Calculated properties

formula & space group & method & ΔH$_f$ [eV atom⁻¹] \\
\hline
monoclinic Cd$_6$S$_5$Te & #5 & GGA-PBEsol & -0.6 \\